Calculated properties

We ran r2SCAN+rVV10//rev-vdW-DF2 on the reaction Rh(MeCp)(chd)(g) + 1/2 chd(g) → Rh(s) + 5/2 C6H6(g) + 2 H2(g) (chd: 1,3-cyclohexadiene) (remark: this method missed its lab check, putting depositions too far uphill) and found that its electronic reaction energy ΔE_r is -0.20 eV, its free energy change of the reaction at 200 °C, 1 bar of each gas is -2.44 eV, its free energy change of the reaction at 300 °C, 1 bar of each gas is -2.82 eV and its free energy change of the reaction at 400 °C, 1 bar of each gas is -3.20 eV.
We ran optB88-vdW//rev-vdW-DF2 on the reaction Ru(Me-amd)2(CO)2(g) + 2 Al(CH3)3(g) → Ru(s) + 2 Al(Me-amd)(CH3)2(g) + C2H6(g) + 2 CO(g) (Me-amd: N,N'-dimethylacetamidinate) (remark: this method missed its lab check, putting depositions too far uphill) and found that its electronic reaction energy ΔE_r is -1.76 eV, its free energy change of the reaction at 200 °C, 1 bar of each gas is -2.92 eV, its free energy change of the reaction at 300 °C, 1 bar of each gas is -3.16 eV and its free energy change of the reaction at 400 °C, 1 bar of each gas is -3.39 eV.
We ran r2SCAN+rVV10//rev-vdW-DF2 on the reaction 2 MoOF4(g) + 3/2 CH3OH(g) → Mo(s) + MoO2F2(g) + 3/2 CO(g) + 6 HF(g) (remark: this method missed its lab check, putting depositions too far uphill) and found that its electronic reaction energy ΔE_r is 4.95 eV, its free energy change of the reaction at 200 °C, 1 bar of each gas is 1.34 eV, its free energy change of the reaction at 300 °C, 1 bar of each gas is 0.66 eV and its free energy change of the reaction at 400 °C, 1 bar of each gas is -0.03 eV.
When the reaction Ir(acac)(CO)2(g) + 3 HCOOH(g) → Ir(s) + 10 CO(g) + 13/2 H2(g) (acac: acetylacetonate) is calculated with RPBE//rev-vdW-DF2 (remark: this method missed its lab check, putting depositions too far uphill), the electronic reaction energy ΔE_r is 10.40 eV, the free energy change of the reaction at 200 °C, 1 bar of each gas is 0.20 eV, the free energy change of the reaction at 300 °C, 1 bar of each gas is -1.54 eV and the free energy change of the reaction at 400 °C, 1 bar of each gas is -3.28 eV.